{"formula": "SiOCH model surface of methylated a-SiO2 (2.8 Si-CH3/nm², 1.4 OH/nm²)", "case": "reaction [CHO2]* + Ru(EtCp)2 → EtCp* + [CHO2]Ru(EtCp) (Ru(EtCp)2 = bis(ethylcyclopentadienyl)ruthenium) at a full inhibitor layer of HCOOH (bound by HCOOH + OH* → CHO2* + H2O; 1.4 per nm²), A = 1.45 nm², P = 10 Pa", "xc": "transition-state theory on ωB97M-V//r2SCAN+rVV10", "remark": "not checked against measurements; from a constrained structure, not a true saddle; one patch of a glass that a learned potential made; the slab may have a lower form; with estimated vibrations", "log10(net TOF / s⁻¹) at 150 °C, without competing reactions": -35.6, "log10(net TOF / s⁻¹) at 250 °C, without competing reactions": -29.1, "log10(net TOF / s⁻¹) at 350 °C, without competing reactions": -24.6}